Computed values

[DFT (r2SCAN)] amorphous In-Ga-Zn oxide (In:Ga:Zn = 3:2:1), O atom (bonded to 3 In and 1 Ga; 2.91 Å from the defect) at an O vacancy (charge 0; the missing O was bonded to 2 In and 1 Ga; nearest metals In at 1.7 Å, In at 1.9 Å, Ga at 2.6 Å, Ga at 3.1 Å and Ga at 3.4 Å) (remark: not checked against measurements; a learned potential made the glass; with the core hole its sign may differ): O 1s XPS binding energy shift (initial-state approximation) referenced to the mean of all O sites in the defect-free film = -0.31 eV, ΔEB(O 1s, initial state) with respect to the same site in the defect-free cell = -0.07 eV
[DFT (r2SCAN)] amorphous Ga2O3 (a-Ga2O3), O atom (bonded to 3 Ga; 3.33 Å from the defect) at an O vacancy (charge +2; the missing O was bonded to 3 Ga; nearest metals Ga at 1.6 Å, Ga at 2.1 Å, Ga at 2.2 Å, Ga at 3.1 Å and Ga at 3.3 Å) (remark: not checked against measurements; a learned potential made the glass; includes a lasting rearrangement of the glass; without the cell's charged background, about 0.2 eV higher per unit of positive charge; with the core hole its sign may differ): O 1s XPS binding energy shift (initial-state approximation) referenced to the mean of all O sites in the defect-free film = -0.08 eV, ΔEB(O 1s, initial state) with respect to the same site in the defect-free cell = -0.20 eV
[DFT (r2SCAN)] amorphous Ga-Zn mixed oxide with a molar Ga-to-Zn ratio of 2:1, O atom (bonded to 2 Ga and 1 Zn; 1.99 Å from the defect) at interstitial H (charge +1; as a hydroxyl; nearest metals Ga at 2.3 Å, Ga at 2.6 Å, Ga at 2.7 Å, Ga at 3.1 Å and Ga at 3.3 Å) (remark: not checked against measurements; a learned potential made the glass; includes a lasting rearrangement of the glass; without the cell's charged background, about 0.2 eV higher per unit of positive charge; with the core hole its sign may differ): O 1s XPS binding energy shift (initial-state approximation) referenced to the mean of all O sites in the defect-free film = 0.12 eV, ΔEB(O 1s, initial state) with respect to the same site in the defect-free cell = 0.33 eV
[DFT (r2SCAN)] amorphous InGaZnO4 quenched at 270 K/ps, O atom (bonded to 3 In and 1 Zn; 3.85 Å from the defect) at an O vacancy with one H 4.6 Å away (charge +1; as H on metal; the missing O was bonded to 1 In and 3 Zn; the metals nearest to the vacant site are Zn at 1.9 Å, Zn at 2.3 Å, In at 2.6 Å, Zn at 2.9 Å and Ga at 3.2 Å) (remark: not checked against measurements; a learned potential made the glass; includes a lasting rearrangement of the glass; without the cell's charged background, about 0.2 eV higher per unit of positive charge; with the core hole its sign may differ): O 1s XPS binding energy shift (initial-state approximation) referenced to the mean of all O sites in the defect-free film = -0.21 eV, ΔEB(O 1s, initial state) with respect to the same site in the defect-free cell = -0.64 eV
[DFT (r2SCAN)] amorphous Ga-Zn oxide (Ga:Zn = 1:1), O atom (bonded to 2 Ga and 1 Zn; 2.70 Å from the defect) at an O vacancy (charge 0; the missing O was bonded to 2 Ga and 1 Zn; nearest metals Zn at 1.4 Å, Ga at 1.7 Å, Ga at 3.0 Å, Ga at 3.1 Å and Ga at 3.4 Å) (remark: not checked against measurements; a learned potential made the glass; with the core hole its sign may differ): O 1s XPS binding energy shift (initial-state approximation) referenced to the mean of all O sites in the defect-free film = -0.44 eV, ΔEB(O 1s, initial state) with respect to the same site in the defect-free cell = -0.12 eV